Within DFT-HSE06, GaSbTa$_{2}$O$_{8}$ (P2, No. 3) (remark: doubtful: the cell and its end members may not have kept one structure) is found to have a ΔH$_{mix}$ relative to SbTaO$_{4}$ (Pnc2) and GaTaO$_{4}$ (Pnc2) of 40.21 meV/atom.